{"compound": "Mg5Zn2O7", "space_group": "R-3m", "method": "PBEsol", "elastic modulus C13 [GPa]": 85.13, "elastic modulus C33 [GPa]": 334.6, "elastic modulus C44 [GPa]": 85.44, "ν_H": 0.249, "aggregate compressional wave velocity V_P [km/s]": 8.134, "polycrystalline shear wave velocity [km/s]": 4.700}